DFT-r2SCAN run on RbBeRhSe3 in No. 63 finished: shortest Be–Se bond length = 2.21 Å, shortest Rh–Se bond length = 2.53 Å, shortest Rb–Se bond length = 3.46 Å
DFT-r2SCAN run on YbPd2Si2 in No. 139 finished: free-carrier plasma frequency = 4.33 eV, √⟨v_F²⟩ = 3.41 ×10⁵ m/s, resistivity–mean free path product (ρλ) = 11.8 ×10⁻¹⁶ Ω m², min. plasma freq. = 4.16 eV, ħω_p (max) = 4.66 eV, ρλ product along the best axis = 10.4 ×10⁻¹⁶ Ω m²
r²SCAN+rVV10 run on La6Bi3AsTe2 in No. 12 finished: PDOS(EF) of tellurium 5s orbitals per eV per atom of Te = 0.003, PDOS(EF) of tellurium 5p orbitals per eV per atom of Te = 0.056
r²SCAN+rVV10 run on K2ScCrSe4 in No. 10 finished: shortest Cr–Se bond length = 2.61 Å, shortest Sc–Se bond length = 2.70 Å, shortest K–Se bond length = 3.17 Å